Computed values

crystal; symmetry; system; functional; remark; ¹H isotropic hyperfine coupling constant [MHz]; axial component b of the ¹H hyperfine tensor (with A∥ = a + 2b) [MHz]; Voronoi spin population of the atom [electrons]; s contribution to the site's PAW-sphere spin magnetisation [electrons]
monoclinic HfO2; P21/c; defect pair of an interstitial H atom and a Zr-on-Hf substitution (H_i–Zr_Hf), charge 0, spin 1/2, about C1 symmetry, nucleus: H with 1 O at 0.98 Å and 1 Zr at 2.34 Å, part of the defect, 2.34 Å from the atom with the most spin; HSE06 hybrid DFT; this charge is never the stable one; 8.10; 3.40; 0.015; 0.002